| Compound | Space group | System | Method | Lowest optical phonon frequency at Γ (imaginary shown as negative) [cm^-1] |
|---|---|---|---|---|
| Pt2Al3 | P-3m1 | -0.8% biaxial strain in the (0001) plane | MACE-MPA-0 (machine-learned potential) | 101.0 |